Computed values

Within r2SCAN+U, cubic spinel CoFe₂O₄ is found to have a shear modulus G of 71 GPa and a Young's modulus (Y) of 190 GPa.
Within DFT-r2SCAN, TmSc2Bi (P4/mmm) is found to have a shear modulus G of 24 GPa and a Young's modulus (Y) of 64 GPa.
orthorhombic TeF₆ was studied in r2SCAN+rVV10, where its shear modulus G equals 9 GPa and its Young's modulus (Y) equals 23 GPa.
zircon-type EuVO₄ was studied in DFT-r2SCAN, where its shear modulus G equals 46 GPa and its Young's modulus (Y) equals 123 GPa.
Pr₂Rh₂Cu (Cmce, orthorhombic) was studied in DFT-r2SCAN, where its shear modulus G equals 23 GPa and its Young's modulus (Y) equals 64 GPa.
PrSbTe (P4/nmm, tetragonal) was studied in DFT-PBEsol, where its shear modulus G equals 33 GPa and its Young's modulus (Y) equals 85 GPa.
Sr₂Ni₁₀H (Cmmm, orthorhombic) was studied in DFT-r2SCAN, where its shear modulus G equals 61 GPa and its Young's modulus (Y) equals 157 GPa.
Within DFT-r2SCAN, Pt₂AuZn₄ (Cmmm, orthorhombic) is found to have a shear modulus G of 41 GPa and a Young's modulus (Y) of 114 GPa.
HfTa₃C₂ (P3̄m1, trigonal) was studied in DFT-r2SCAN, where its shear modulus G equals 137 GPa and its Young's modulus (Y) equals 344 GPa.
GdS2 (P21/c) was studied in r2SCAN+rVV10, where its shear modulus G equals 49 GPa and its Young's modulus (Y) equals 124 GPa.
MgV₂O₅ (Cmcm, orthorhombic) was studied in r2SCAN+U, where its shear modulus G equals 42 GPa and its Young's modulus (Y) equals 111 GPa.
cubic perovskite PbHfO₃ was studied in DFT-r2SCAN, where its shear modulus G equals 94 GPa and its Young's modulus (Y) equals 240 GPa.
CuAlP₂S₆ (R3, rhombohedral) was studied in r2SCAN+rVV10, where its shear modulus G equals 23 GPa and its Young's modulus (Y) equals 57 GPa.
FeIr₄ (I4/m, tetragonal) was studied in DFT-r2SCAN, where its shear modulus G equals 177 GPa and its Young's modulus (Y) equals 449 GPa.
Pd₂InAl (Fm3̄m, cubic) was studied in DFT-r2SCAN, where its shear modulus G equals 34 GPa and its Young's modulus (Y) equals 94 GPa.
AgPtF₆ (P1̄, triclinic) was studied in DFT-r2SCAN, where its shear modulus G equals 13 GPa and its Young's modulus (Y) equals 35 GPa.
Within r2SCAN+U, V₃O₇(OH) (P2₁/m, monoclinic) is found to have a shear modulus G of 25 GPa and a Young's modulus (Y) of 61 GPa.
Within DFT-r2SCAN, CaPtAl (Pnma, orthorhombic) is found to have a shear modulus G of 34 GPa and a Young's modulus (Y) of 91 GPa.
Within DFT-r2SCAN, Lu₅Ni₂Pb (I4/mcm, tetragonal) is found to have a shear modulus G of 20 GPa and a Young's modulus (Y) of 55 GPa.
HfTe₄ (P4/mcc, tetragonal) was studied in DFT-r2SCAN, where its shear modulus G equals 24 GPa and its Young's modulus (Y) equals 56 GPa.
Cs₂ReCl₆ (Fm3̄m, cubic) was studied in r2SCAN+rVV10, where its shear modulus G equals 9 GPa and its Young's modulus (Y) equals 22 GPa.
Y6As5 (C2/m) was studied in DFT-r2SCAN, where its shear modulus G equals 49 GPa and its Young's modulus (Y) equals 119 GPa.
Within DFT-r2SCAN, CuCd₂ (Fddd, orthorhombic) is found to have a shear modulus G of 22 GPa and a Young's modulus (Y) of 60 GPa.
Within r2SCAN+rVV10, MgB₂C₂ (Pnnm, orthorhombic) is found to have a shear modulus G of 129 GPa and a Young's modulus (Y) of 301 GPa.